DFT results

Within HSE06 on r²SCAN geometries, an O atom (bonded to 1 In, 1 Ga and 1 Zn; 3.12 Å from the defect) at an O vacancy (charge +2; the missing O was bonded to 1 In, 1 Ga and 1 Zn; nearest metals In at 2.6 Å, Zn at 2.7 Å, Zn at 2.8 Å, Ga at 2.9 Å and In at 3.1 Å) in InGaZnO4 quenched into the amorphous state at 270 K ps⁻¹ (remark: such values missed their lab check; a learned potential made the glass; includes a lasting rearrangement of the glass) is found to have a quadrupole coupling C_Q of ¹⁷O of 5.25 MHz.